Computed values

crystal  space group  case  theory  remark  result  observed
tetragonal SrTiO3  I4/mcm  (100) surface, film 8.2 angstroms in thickness  DFT-PBE  -  electron affinity χ 3.64 eV  SrTiO3 (Pm-3m): electron affinity 3.9 eV
Li4C2P3N  Amm2  -  DFT-PBEsol  -  formation energy per atom -0.12 eV atom⁻¹  -
tetragonal MoO2  -  (001) surface, film 8.0 angstroms in thickness  SevenNet-l3i5 (machine-learned potential)  -  surface energy γ 1.88 J/m^2  -
GeSb2SeTe3  R3m  2D form, 1 layer thick  rev-vdW-DF2  doubtful  ionization energy 5.96 eV  -